DFT results

crystal & space group & system & functional & remark & result \\
\hline
ordered AlSb0.5As0.5 & P-4m2, No. 115 & Cl_As, ordered phase of the alloy & r²SCAN+rVV10 & - & Cl–Al nearest-neighbour bond length for charge +2 2.41 angstrom; off-center distance of the Cl dopant, charge state +2 0.40 angstrom; Cl–Al nearest-neighbour bond length for charge 0 2.36 angstrom; off-center distance of the Cl dopant, charge state 0 1.11 angstrom \\
a-InGaZnO (In:Ga:Zn = 2:1:3) & - & nearest metal to an H on metal at interstitial H (charge -1) & r²SCAN ΔSCF & not checked against measurements; a learned potential made the glass; without the cell's charged background, about 0.2 eV higher per unit of positive charge; some sites include a lasting rearrangement of the glass; most sites probably have a lower form & site-averaged Ga 2p CLS (5 Ga sites, site BE minus mean Ga BE in the defect-free film) -0.18 eV; Ga 2p binding energy minus its mean value in the defect-free film (minimum over 5 Ga sites) -0.42 eV; Ga 2p chemical shift with respect to the average Ga 2p binding energy in the defect-free film, highest of 5 sites where that atom is gallium 0.28 eV; site-averaged In 3d CLS (6 In sites, site BE minus mean In BE in the defect-free film) -0.15 eV; In 3d binding energy minus its mean value in the defect-free film (minimum over 6 In sites) -0.31 eV; In 3d chemical shift with respect to the average In 3d binding energy in the defect-free film, highest of 6 sites where that atom is indium 0.01 eV \\
amorphous InGaO_x (In/Ga = 2/1) & - & In atom (with a share of the trapped electrons; neighbours O at 2.24, 2.24, 2.27, 2.35 and 2.36 Å; nearest metal In at 2.97 Å; 2.15 Å from the defect) at an O vacancy (charge 0; the missing O was bonded to 4 In; nearest metals In at 1.6 Å, In at 2.2 Å, In at 2.2 Å, In at 2.6 Å and In at 3.6 Å) & r2SCAN & such values missed their lab check, which had only other elements; a learned potential made the glass; the sign means little, as η is near 1 & QCC C_Q for In-115 25 MHz; η (EFG) 0.98 \\
Nb & Im-3m & dissolved Rh & r2SCAN & this method missed its lab check & activation energy for interstitial diffusion at equilibrium, referenced to the most stable site 3.33 eV \\
anatase (TiO2) & - & Y_Ti-Mg_Ti, ground-state structure at each charge state q & DD-r²SCAN & the pair may not be bound; its two charges lie on unlike sites or axes; not checked against measurements & transition level (1-/3-) above E_v 1.56 eV; pressure coefficient of ε(-1/-3) − E_V -2 meV/GPa; pressure coefficient of the depth of the (-1/-3) charge transition level below the conduction band edge 1 meV/GPa \\
(100) face of β-ZrF4 & - & reaction Zr(acnac)2* + 2 F* → Zr vacancy + ZrF2(acnac)2(g) (acnac = 4-iminopent-2-en-2-olate) at a top Zr atom (originally bonded to 6 F), surface unit cell of 1.54 nm² & r²SCAN+rVV10 & not checked against measurements; a state may be metastable; crowded by its periodic images & ΔE_des of the etch product 4.08 eV \\
transition structure for formation of SiBrF3 and BBr2F via gas-phase ligand exchange of SiF4 with BBr3 & - & on the S = 0 spin surface & ωB97X-D3(BJ) & - & interatomic distance R(B-F) of the incipient bond 1.56 angstrom; MBO(B···F) for the bond being formed 0.66 \\
amorphous InZnO_x (In/Zn = 1/5) & - & Zn atom (bonded to 4 O; 3.50 Å from the defect) at an O vacancy holding two H (charge +2; as one H on metal and a hydroxyl; the missing O was bonded to 2 In and 2 Zn; nearest metals Zn at 1.8 Å, In at 2.4 Å, In at 2.4 Å, Zn at 2.8 Å and Zn at 3.6 Å) & r2SCAN & not checked against measurements; a learned potential made the glass; without the cell's charged background, about 0.2 eV higher per unit of positive charge; with the core hole its sign may differ & Zn 1s BE shift (initial state only) vs. mean Zn BE of the defect-free film -0.08 eV; Zn 1s binding energy shift without final-state effects, relative to the same atom in the absence of the defect 0.07 eV \\
gas-phase addition MoO2Cl2 + SiCl(CH3)3 → MoO(Si(CH3)3(O))Cl3 & - & - & ωB97M-V//ωB97X-D3(BJ) & not checked against measurements & activation enthalpy ΔH‡ at 298 K for the singlet pathway from isolated reactants 85.9 kJ mol⁻¹ \\
Ag & Fm-3m, No. 225 & pair of substitutional In and Ni atoms on the Ag sublattice, periodic simulation cell of 108 sites & RPBE on rescaled r²SCAN geometries & the same calculation in r2SCAN missed its lab check on indium's pairs in Cu and Ag & binding energy of the lowest-energy configuration found (positive = attractive) 0.080 eV \\
added Sn atom in a-Si4O5N2 & - & charge state 0, averaged over the lowest-energy site in each cell & PBEsol on r²SCAN geometries & not checked against measurements; a learned potential made the glass & solution energy with respect to elemental bulk Sn 1.38 eV; formation energy with μ_Sn set to the energy of an isolated Sn atom -2.19 eV \\
rhombohedral LaAlO3 & R-3c & S migration by the interstitial mechanism, path: the lowest for long-range travel along one line, charge +2 & r2SCAN & rough, as the host's stress is far from linear; a rival form or path lies close; an unconfirmed saddle; it may have changed its form; not checked against measurements & minimum hopping barrier among orientations at ε = +1% under uniaxial stress σ ∥ [100] 1.790 eV \\
amorphous In-Zn oxide (In:Zn = 1:2) & - & O atom (bonded to 2 In and 2 Zn at 1.97 to 2.19 Å), defect-free, quenched sample 3 & r²SCAN with semicore states & such values missed their lab check; a learned potential made the glass & oxygen-17 quadrupolar coupling C_Q 3.30 MHz \\
O dangling bond (backed by two Al) with F in place of the O near the interface of amorphous Al2O3 on monolayer MoS2 & - & 1.7 Å from interface 1 on the amorphous Al2O3 side & r²SCAN+rVV10 & one site in one model; not checked against measurements & passivation reaction energy (negative if exothermic) exchanging atoms with F2 molecules and O2 molecules (Fermi level at mid-gap of monolayer MoS2) -2.54 eV \\
amorphous InGaO_x (In/Ga = 1/5) & - & Ga atom (bonded to 5 O at 1.82 to 1.96 Å), pristine, quenched model 5 & r²SCAN with semicore states & such values missed their lab check; a learned potential made the glass & ⁷¹Ga NMR quadrupolar coupling parameter C_Q 18.4 MHz \\
Ta2Si & I4/mcm & - & PBEsol on rescaled r²SCAN geometries & - & bulk DOS at the Fermi level 0.499 states/(eV atom) \\
Ru/o-Hf0.5Zr0.5O2/Ru stack in short circuit ((111)-oriented Pca2_1 film, (0001)-oriented metal) & - & 6 cation planes thick, ordered alloy, hcp Ru strained to fit the film, abrupt single-domain model, polarization counted from cubic fluorite, with Ge in place of all the outermost cations at its top interface, polarized toward the top interface & PBEsol on r²SCAN+rVV10 geometries & the same calculation in HSE06 missed its lab check; the film became distorted at an interface & electron Schottky barrier height with polarization pointing away from the interface 1.56 eV; electron Schottky barrier height with polarization pointing toward the interface 2.00 eV; E_F − E_V at the interface that the polarisation points away from 2.44 eV; hole barrier height for polarization directed toward the interface 2.01 eV \\
a-Al2O3/a-In3GaZn2O8 stack & - & Al atom (bonded to 5 O at 1.79 to 1.94 Å; 2.3 Å from the defect's centre; 5.5 Å into the amorphous Al2O3 from the other interface) at an O vacancy (charge 0; 4.2 Å into the amorphous Al2O3 from the interface) in a stack & r²SCAN ΔSCF on HSE06 geometries & atoms' shifts narrowly missed their lab check; one small model of the interface; the frozen core made Al's shifts 12% off in test molecules & E_B(Al 2p, with defect) − E_B(Al 2p, same atom without defect) -0.26 eV \\
N1 Zr1 & Fm-3m, No. 225 & under isotropic tensile stress & PBEsol & past the first instability in r2SCAN & negative pressure −P at an average linear strain of 8% 37.5 GPa; negative pressure −P at an average linear strain of 10% 41.1 GPa; negative pressure −P at an average linear strain of 12% 43.3 GPa; negative pressure −P at an average linear strain of 14% 44.5 GPa; negative pressure −P at an average linear strain of 16% 44.8 GPa; negative pressure −P at an average linear strain of 18% 44.5 GPa \\
interstitial Ir solute atom in amorphous Si:H with c_H = 10 at.% & - & charge state q = -1, electron chemical potential at midgap, average over the cells' most stable sites & r²SCAN+rVV10 on r²SCAN geometries & not checked against measurements; a learned potential made the glass; the glass settled further in some cells & solution energy with respect to elemental bulk Ir -1.08 eV; formation energy with μ_Ir set to the energy of an isolated Ir atom -8.65 eV \\
Al3 Ru2 & I4/mmm, No. 139 & silver diffusion by exchange with a vacancy, occupying the Ru lattice site, associated with a missing Ru atom & PBEsol on r²SCAN geometries & not checked against measurements; an upper bound; activation energies built on it missed their lab check & E_m in the (001) plane 3.35 eV; E_m (3D), upper bound 6.65 eV; maximum saddle-point energy of the dopant-moving jumps, with the lowest dopant–vacancy pair as zero 2.22 eV \\
NH2 on clean Ni(100) & - & associative (non-dissociative) adsorption at 1.04 nm⁻² & r²SCAN+rVV10 & - & E_def(surface) 0.13 eV; adsorbate deformation energy 0.03 eV; adsorbate-slab interaction energy, excluding deformation energies -3.61 eV; nonlocal dispersion contribution to the adsorption energy -0.15 eV; ΔZPE of adsorption 0.19 eV; top harmonic vibrational wavenumber of the adsorbate 3524 cm-1 \\
amorphous GaZnO_x (Ga/Zn = 1/1) & - & O atom (bonded to 1 Ga and 3 Zn; 3.10 Å from the defect) at an O vacancy (charge 0; the missing O was bonded to 2 Ga and 1 Zn; nearest metals Ga at 1.5 Å, Ga at 1.6 Å, Zn at 2.3 Å, Zn at 3.3 Å and Ga at 3.6 Å) & r2SCAN & such values missed their lab check; a learned potential made the glass & oxygen-17 quadrupolar coupling C_Q -2.11 MHz; η (EFG) 0.60 \\
ordered Hf0.5Zr0.5O2 & Pc, No. 7 & V_O-Sc_Hf, polar orthorhombic phase, Hf and Zr in alternate (001) planes, charge +2, spin 1/2, on the O site with 2 Hf and 1 Zr at a mean 2.11 Å, about C1 symmetry, nucleus: O with 1 Hf at 2.06 Å, 1 Sc at 2.10 Å and 1 Zr at 2.20 Å, 2.72 Å from the atom with the most spin & PBEsol on HSE06 geometries & - & ¹⁷O Fermi contact term -2.77 MHz; electron–nuclear dipolar coupling constant T for ¹⁷O (A∥ = A_iso + 2T) -6.34 MHz; spin density integrated over the atom's Voronoi cell 0.039 electrons \\